Simulation summary

According to hybrid DFT (HSE06), the zirconium-titanium pair (Zr_Al–Ti_Al) in 2H-aluminum nitride (charge 0, spin 1, about Cs symmetry, nucleus: N with 2 Al at 1.83 Å, 1 Zr at 2.03 Å and 1 Ti at 2.10 Å, 2.1 Å from the atom with the most spin) (remark: the ground state is unsure) has an isotropic ¹⁴N hfcc of -3.30 MHz, a ¹⁴N dipolar HFCC A_dip (A∥ = A_iso + 2A_dip) of -1.27 MHz, a ¹⁴N NQCC of -1.05 MHz, an EFG asymmetry parameter η of 0.65, a Voronoi atomic spin population ρ of 0.083 electrons and a s-projected spin magnetization within the atom's PAW sphere of -0.002 electrons.